Calculated properties

compound, system, theory, remark, segregation energy from substitutional solution in the NiSi bulk (negative when the solute is bound) [eV]
Mg on the Ni site at the (110) twin boundary in MnP-type NiSi, "substitutional at the most compressed Ni site, one solute per 0.68 nm²", DFT (r2SCAN), not checked against measurements, 0.01